compound & symmetry & method & remark & magnetic moment per atom [Bohr magnetons per atom] \\
\hline
Ni$_{9}$N & P321 & r²SCAN & the magnetic order is undecided & 0.4 \\